gas-phase dissociation InMe(nPr)⁺ → In(nPr)⁺ + CH3 by ωB97M-V//ωB97X-D3(BJ) (remark: not checked against measurements) → reaction energy for dissociation at 0 K 2.42 eV